Calculated properties

Formula  Space group  Case  Method  Remark  Surface binding energy per adsorbed O atom with respect to ½ O<sub>2</sub> (negative if favourable, not ZPE-corrected) [eV]
hexagonal Co  P6<sub>3</sub>/mmc, #194  unsupported (0001) film with a thickness of 1.19 nm, made, 6 layers of atoms, upper face decorated with ordered oxygen adatoms at an areal density of 9.6 nm⁻²  r2SCAN on rescaled PBEsol geometries  not checked against measurements  -2.37